Compound & Space group & Case & Theory & Formation energy (EF = Eg/2) [eV] \\
\hline
InGa7N8 & Cm & indium vacancy (VIn), chemical potentials set by the host's decomposition products & r2SCAN with HSE06 band edges & 5.61 \\
La2O2(SO4) & C2/c & lanthanum vacancy (VLa), under the most favorable growth conditions for the defect & r2SCAN with HSE06 band edges & 0.49 \\